Computed values

formula & space group & case & theory & remark & magnetic moment [μB/atom] \\
\hline
GaNiMn2N & P4/mmm, #123 & - & r²SCAN & - & 1.1 \\
AgCoHfF7 & Cmcm & - & PBE+U & - & 0.3 \\
V2CaBaO6 & P-6m2, #187 & - & r²SCAN & - & 0.0 \\
CrVO4-type PVO4 & - & -3.6% axial strain in the [100] direction & r²SCAN & not the ground state & 0.3 \\